First-principles data

Crystal  Symmetry  System  Method  Remark  Result
Ba2YSnO6  Fm-3m  C substituting for O, 16.7% C  r²SCAN  -  density of states N(E) averaged over approximately EF ± 0.4 eV 0.430 states/eV per atom
La6In2CO  Fm-3m, cubic  -  r2SCAN+SOC  -  density of states N(E) averaged over approximately EF ± 0.4 eV 0.511 states/eV per atom
Ti3Ru2Sn3  P-62m, hexagonal  -  v2-sregTM  -  density of states N(E) averaged over approximately EF ± 0.4 eV 0.573 states/eV per atom
Co2Pt2Ni3  R3m, rhombohedral  -  optB86b-vdW  -  density of states N(E) averaged over approximately EF ± 0.4 eV 1.250 states/eV per atom; electron spin polarization in an energy window around EF -62.26 %; max. atomic spin moment ms 1.804 μ_B
TiCu3S4  I-42m  -  optPBE-vdW  -  density of states N(E) averaged over approximately EF ± 0.4 eV 0.724 states/eV per atom
Nb8V  I4/mmm  W substituting for Nb (14-fold site), 12.5% W  LDA  -  density of states N(E) averaged over approximately EF ± 0.4 eV 1.294 states/eV per atom
La2Pt2Ge3  P21/m  Si substituting for Ge (3-fold site), 1 in 12  PBEsol  -  density of states N(E) averaged over approximately EF ± 0.4 eV 0.415 states/eV per atom
Li3BaTa4O12  Im-3, cubic  neutral point defect V_O, 40-atom supercell  HSE06  -  density of states N(E) averaged over approximately EF ± 0.4 eV 0.139 states/eV per atom
Sr2PtNSb  P4/mmm, tetragonal  point defect Pb_Sb, 1-in-6 replacement  HSE06  -  density of states N(E) averaged over approximately EF ± 0.4 eV 0.222 states/eV per atom
Ti4Ir3  P63/m, hexagonal  neutral point defect C_i, 28-atom supercell  r2SCAN+SOC  -  density of states N(E) averaged over approximately EF ± 0.4 eV 0.664 states/eV per atom
Ni7Zn3  C2/m, monoclinic  -  HSE06  -  density of states N(E) averaged over approximately EF ± 0.4 eV 0.301 states/eV per atom; electron spin polarization in an energy window around EF -27.64 %; max. atomic spin moment ms 0.869 μ_B
Sc3HfAl8  R3m, rhombohedral  point defect Y_Sc (next to 12 Al, 1 Hf and 3 Sc), 1-in-12 replacement  r²SCAN  -  density of states N(E) averaged over approximately EF ± 0.4 eV 0.450 states/eV per atom
Cs4CaF5  I4/m, tetragonal  neutral point defect Ca_i, 30-atom supercell  SCAN+rVV10  -  density of states N(E) averaged over approximately EF ± 0.4 eV 0.197 states/eV per atom
Ir2Ni5Ga  Fmmm, orthorhombic  point defect Zn_Ga, 1-in-4 replacement  PBEsol  -  density of states N(E) averaged over approximately EF ± 0.4 eV 1.362 states/eV per atom
TiW2NbSe8  P-6m2, hexagonal  point defect Ta_W, 1-in-8 replacement  HSE06  doubtful: the cells may differ in a second way, such as a distortion that only some of them made, so their differences needn't come from the stated change  density of states N(E) averaged over approximately EF ± 0.4 eV 0.278 states/eV per atom
SrY2Sn9  P4/mmm, tetragonal  -  GAM  -  density of states N(E) averaged over approximately EF ± 0.4 eV 0.494 states/eV per atom
BaAuO2  P63/mmc, hexagonal  point defect N_O, 1-in-16 replacement  r2SCAN+D3(BJ)  -  density of states N(E) averaged over approximately EF ± 0.4 eV 1.093 states/eV per atom
IrPtSi4  Fddd, orthorhombic  point defect Ga_Si, 1-in-16 replacement  r²SCAN  -  density of states N(E) averaged over approximately EF ± 0.4 eV 0.231 states/eV per atom
In5N2P2Sb  I-4m2  -  LDA  -  density of states N(E) averaged over approximately EF ± 0.4 eV 0.212 states/eV per atom
Y5Ni2As  Fmmm, orthorhombic  neutral point defect V_Ni, 32-atom supercell  r²SCAN  -  density of states N(E) averaged over approximately EF ± 0.4 eV 0.833 states/eV per atom
Hf3InN2  P63/mmc, hexagonal  -  PBEsol  -  density of states N(E) averaged over approximately EF ± 0.4 eV 0.445 states/eV per atom
Zr6IrSb2  P31m  -  r²SCAN  -  density of states N(E) averaged over approximately EF ± 0.4 eV 0.739 states/eV per atom
Fe12SiGe3  Pm-3m, cubic  -  TM  -  density of states N(E) averaged over approximately EF ± 0.4 eV 0.825 states/eV per atom; electron spin polarization in an energy window around EF -1.81 %; max. atomic spin moment ms 2.598 μ_B
Sn5Ge7  P2, monoclinic  neutral point defect V_Ge (site 2 of 4), 24-atom supercell  PBEsol  -  density of states N(E) averaged over approximately EF ± 0.4 eV 0.262 states/eV per atom
Ir8Pt  I4/mmm, tetragonal  neutral point defect O_i, 27-atom supercell  r²SCAN  -  density of states N(E) averaged over approximately EF ± 0.4 eV 0.942 states/eV per atom
Mg3Y3CuZnAl  P-6, hexagonal  neutral point defect Al_Mg, 27-atom supercell  HSE06  -  density of states N(E) averaged over approximately EF ± 0.4 eV 0.502 states/eV per atom
Fe2CrMn  Immm, orthorhombic  -  GAM  doubtful  density of states N(E) averaged over approximately EF ± 0.4 eV 1.026 states/eV per atom; electron spin polarization in an energy window around EF 13.83 %; max. atomic spin moment ms 2.674 μ_B
YSc2Pd4Zn  R-3m, rhombohedral  point defect Li_Zn, 1-in-4 replacement  r2SCAN+rVV10  -  density of states N(E) averaged over approximately EF ± 0.4 eV 0.572 states/eV per atom
VPt12Pd3  P4/mmm  Fe substituting for Pt (site 2 of 5), 8.33% Fe  r²SCAN  -  density of states N(E) averaged over approximately EF ± 0.4 eV 0.951 states/eV per atom; electron spin polarization in an energy window around EF 3.31 %; total spin moment ms of the cell 6.885 μ_B; max. atomic spin moment ms 3.586 μ_B
Ga5N3P2  R3m, rhombohedral  neutral point defect P_Ga (site 3 of 5), 30-atom supercell  LDA  -  density of states N(E) averaged over approximately EF ± 0.4 eV 0.056 states/eV per atom
Ru3CuAl4  Pmmm  -  optPBE-vdW  -  density of states N(E) averaged over approximately EF ± 0.4 eV 0.312 states/eV per atom
Ru2Ni  Cmcm, orthorhombic  -  SG4  -  density of states N(E) averaged over approximately EF ± 0.4 eV 1.098 states/eV per atom